Computed values

Within DFT (r2SCAN), V₂Rh₃Pt₃ (Pmmm, orthorhombic) is found to have a resistivity times mean free path along worst axis of 8.69 ×10⁻¹⁶ Ω m² and a spin polarisation of current of 12 %.

Hf6NiSb2 (P-62m) was studied in DFT (r2SCAN), where its resistivity times mean free path along worst axis equals 93.7 ×10⁻¹⁶ Ω m².

Within DFT (r2SCAN), LaWC₂ (Pnma, orthorhombic) is found to have a resistivity times mean free path along worst axis of 34.9 ×10⁻¹⁶ Ω m².

Within DFT (r2SCAN), La2PdAu3As4 (P-4m2) is found to have a resistivity times mean free path along worst axis of 69.4 ×10⁻¹⁶ Ω m².

In5Ga (Cmmm) was studied in DFT (r2SCAN), where its resistivity times mean free path along worst axis equals 8.84 ×10⁻¹⁶ Ω m².

Within DFT (r2SCAN), Sc₆IrAu₅ (Cmmm, orthorhombic) is found to have a resistivity times mean free path along worst axis of 14.7 ×10⁻¹⁶ Ω m².

NbNi2TeSe2 (P21/m) was studied in r2SCAN+rVV10, where its resistivity times mean free path along worst axis equals 305 ×10⁻¹⁶ Ω m².

Within DFT (r2SCAN), La₃Ga₄Ge (I4/mcm, tetragonal) is found to have a resistivity times mean free path along worst axis of 28.2 ×10⁻¹⁶ Ω m².

Within DFT (r2SCAN), LaGaSi (P6₃/mmc, hexagonal) is found to have a resistivity times mean free path along worst axis of 42.4 ×10⁻¹⁶ Ω m².

TiRh₂Ir (P4/mmm, tetragonal) was studied in DFT (r2SCAN), where its resistivity times mean free path along worst axis equals 8.04 ×10⁻¹⁶ Ω m².

Sr₂MnPt₄Si₃ (P4̄m2, tetragonal) was studied in DFT (r2SCAN), where its resistivity times mean free path along worst axis equals 110 ×10⁻¹⁶ Ω m².

Within DFT (r2SCAN), Mg₃TaRh₄ (R3̄m, rhombohedral) is found to have a resistivity times mean free path along worst axis of 23.5 ×10⁻¹⁶ Ω m².

Within DFT (r2SCAN), Sc₆RhGa₅ (Cmmm, orthorhombic) is found to have a resistivity times mean free path along worst axis of 39.7 ×10⁻¹⁶ Ω m².

Within DFT (r2SCAN), Sc₅MnRh₆ (Immm, orthorhombic) is found to have a resistivity times mean free path along worst axis of 23.4 ×10⁻¹⁶ Ω m² and a spin polarisation of current of 3 %.

Within DFT (r2SCAN), TiPdAs (P6̄2m, hexagonal) is found to have a resistivity times mean free path along worst axis of 222 ×10⁻¹⁶ Ω m².

La4ScAg (P4/mmm) was studied in DFT (r2SCAN), where its resistivity times mean free path along worst axis equals 43.4 ×10⁻¹⁶ Ω m² and its spin polarisation of current equals -33 %.